First-principles data

Formula, Symmetry, Method, Remark, Result
BiHgO₂Cl, #11, HSE, -, calculated bandgap energy 3.12 eV
Ba₃Au₂Sb₂, #12, HSE, -, calculated bandgap energy 0.00 eV
Rb₂Tl₂SnCl₆, #12, r2SCAN+rVV10, -, [101] hole mass 0.78 mₑ; effective mass of holes in the b direction 9.6 mₑ; effective mass of holes at an angle of 7° to [101̄] 34 mₑ
ordered Ba₀.₅Sr₀.₅Ga₂, #71, r²SCAN, -, average volume per atom 27.4 Å^3/atom
CaMnFeAs₂, #119, r²SCAN, elastically unstable, density 5.14 g/cm3
Ni₁₂Ga₃Si, #123, r²SCAN, -, smallest nickel–nickel separation d_min 2.44 Å; nearest-neighbour Ni–Si distance 2.44 Å; nearest-neighbour Ni–Ga distance 2.49 Å
CsRb₂Au₃, #123, r²SCAN, -, mean Bader effective charge QB of Cs 0.76 e; mean Bader effective charge QB of Rb 0.78 e; mean Bader effective charge QB of Au -0.77 e
Sc₃PdCu₈, #156, r²SCAN, -, mean Bader effective charge QB of Sc 1.56 e; mean Bader effective charge QB of Pd -0.73 e; mean Bader effective charge QB of Cu -0.49 e